{"compound": "InGa2BP4", "space_group": "R3m", "method": "DFT-r2SCAN", "average volume per atom [Å^3/atom]": 19.4}
{"compound": "InGa3NP2As", "space_group": "Pmm2, #25", "system": "ε_biax = -3% in the (001) plane", "method": "DFT-r2SCAN", "remark": "doubtful: the gap is so narrow that the bands may be crossed or inverted", "computed Eg [eV]": 0.09}
{"compound": "TiRuNiAl", "space_group": "F-43m, #216", "method": "PBEsol+DMFT", "maximum dynamically screened moment of a d shell in the paramagnetic state [μB]": 0.126, "max. instantaneous d moment [μB]": 1.553, "mass enhancement m*/m": 1.255}
{"compound": "Sc2InAlN4", "space_group": "P3m1, #156", "method": "DFT-HSE06", "computed Eg [eV]": 2.77}
{"compound": "MnMoF6", "space_group": "R-3", "method": "DFT-r2SCAN", "electronic density of states near the Fermi level (within about 0.2 eV) [states/eV per atom]": 0.634, "spin polarization near the Fermi level [%]": 100, "largest on-site spin moment [μB]": 4.294}
{"compound": "Rb2Li2TeSe", "space_group": "Imma, #74", "system": "uniaxially strained by +2% along [001], zero transverse strain", "method": "DFT-r2SCAN", "average nearest-neighbour interatomic distance [Å]": 3.006, "shortest Te nearest-neighbour distance [Å]": 2.911, "first-shell Te bond distance (max.) [Å]": 2.911}
{"compound": "NbV2Si6", "space_group": "C222, #21", "method": "DFT-PBEsol", "average volume per atom [Å^3/atom]": 13.2}
{"compound": "Ba2TlTaO6", "space_group": "Fm-3m, #225", "method": "DFT (LDA)", "computed lowest direct bandgap [eV]": 2.689}
{"compound": "Ga4AlSb5", "space_group": "Imm2", "system": "+4.5% shear strain between [001] and [010]", "method": "DFT-HSE06", "computed Eg [eV]": 0.68, "measured": "Al0.2Ga0.8Sb (alloy, F-43m): band gap = 0.94 eV (300 K, cast ingot, p-type 8.6e17 to 2.8e18 cm-3, optical)"}
{"compound": "Nb6WZn", "space_group": "I4/mmm, #139", "method": "r2SCAN+SOC", "electronic density of states near the Fermi level (within about 0.2 eV) [states/eV per atom]": 1.044}
{"compound": "TiV4W", "space_group": "F-43m, #216", "method": "DFT-r2SCAN", "lattice parameter a [Å]": 6.999, "ρ [g/cm³]": 8.436, "average nearest-neighbour interatomic distance [Å]": 2.613}
{"compound": "AgAuSnO2", "space_group": "C2/c, #15", "method": "BEEF-vdW", "computed Eg [eV]": 1.03}
{"compound": "Mo6RuAl", "space_group": "Pm-3, #200", "method": "DFT-HSE06", "computed Eg [eV]": 0.00}
{"compound": "Rb2NiF6", "space_group": "Fm-3m, #225", "system": "in the Cs2NiF6 lattice", "method": "DFT-r2SCAN", "average nearest-neighbour interatomic distance [Å]": 2.097, "mean distance between the rubidium site and the 12 closest atoms [Å]": 3.167}
{"compound": "RbKO", "space_group": "F-43m, #216", "method": "DFT-PBEsol", "frequency of the lowest Γ-point optical mode (negative values denote imaginary frequencies) [cm^-1]": 130.5, "direction-averaged optical dielectric constant": 3.401, "strong-absorption edge at α = 10 × 10⁴ cm⁻¹ [eV]": 3.065, "optical reflectance for 589 nm light [%]": 13.24, "n(589 nm)": 2.144, "imaginary refractive index (589 nm)": 0.005}
{"compound": "BeZn2SSe2", "space_group": "Imm2", "method": "DFT-PBEsol", "formation enthalpy [eV/atom]": -0.74}